thermal ALD of Ru on Ru(0001) from Ru(C6H6)(chd), then NH3, doses: 10 Pa for 2 s then 100 Pa for 10 s, with 5 s purges, chd: 1,3-cyclohexadiene
functional: a mean-field microkinetic model on r2SCAN+rVV10//rev-vdW-DF2 (worse than guessing on published processes)
remark: this model missed its lab check; the model has no sink for the precursor's carbon, so any that stays limits growth; unlimited, CVD-like growth from an endless supply of gas, with solid C favoured
net Ru deposition per ALD cycle at 100 °C: 120 atoms/nm²

RuSi thermal ALD (Ru(CO)5/purge/SiH4/purge) on RuSi(110) (CsCl-type, Ru/Si-terminated), doses: 10 Pa for 2 s then 100 Pa for 10 s, with 5 s purges
functional: a mean-field microkinetic model on RPBE//rev-vdW-DF2 (worse than guessing on published processes)
remark: this model missed its lab check; growth from the precursor alone may be false; the model has no sink for the precursor's carbon, so any that stays limits growth; unlimited, CVD-like growth from an endless supply of gas, off the film's composition, with solid SiC favoured
net Ru deposition per ALD cycle at 100 °C: 3.8 atoms/nm²
net Si deposition per ALD cycle at 100 °C: 5.7 atoms/nm²